DFT results

AgHg<sub>2</sub>GaSe<sub>4</sub> [I-42m, No. 121] | PET-OMat-S (machine-learned potential) (remark: without LO-TO splitting) | highest-frequency Γ mode without LO–TO splitting 216 cm⁻¹
Li<sub>2</sub>TiF<sub>6</sub> [Fm-3m, No. 225] | DFT (LDA) (remark: without LO-TO splitting) | highest-frequency Γ mode without LO–TO splitting 659 cm⁻¹
Ti<sub>2</sub>AgCuAl<sub>2</sub> [P-6m2, No. 187] | EAM (force field) (remark: doubtful: it relaxed to a cell whose proportions differ from the given one's by over 8%; without LO-TO splitting) | highest-frequency Γ mode without LO–TO splitting 287 cm⁻¹
Ta<sub>4</sub>Au [I4/m, No. 87], (110) plane strained biaxially by +2% | DFT-PBEsol (remark: without LO-TO splitting) | highest-frequency Γ mode without LO–TO splitting 181 cm⁻¹